Simulation summary

r²SCAN+rVV10 predicts that a slab model of the tetragonal Hf0.5Zr0.5O2 (001) surface (P42/nmc, free-standing, 6 cation layers) (indexing cell: 3.6 × 3.6 × 5.2 Å, cation order: alternating Hf/Zr planes, H2O coverage: 4 per 26 Å² cell on each face) (remark: not checked against measurements; the film left that phase as it relaxed, and what it became depends on the search) has an effective coordination number (ECN) in cation layer 1 from the surface, top and bottom averaged of 6.6, an effective coordination number (ECN) in cation layer 2 from the surface, top and bottom averaged of 6.7 and an effective coordination number (ECN) in cation layer 3 from the surface, top and bottom averaged of 6.8.